DFT results

Compound  Symmetry  System  Method  Hole effective mass m$_h$* harmonically averaged over directions [m_0]  Energy difference ΔE with respect to the unstrained lattice [meV/atom]  Uniaxial stress (tension positive) [GPa]
ordered Ge$_{0.125}$Si$_{0.875}$  R3m  +3% uniaxial strain along [0001]  DFT (PBEsol)  0.198  9.596  5.034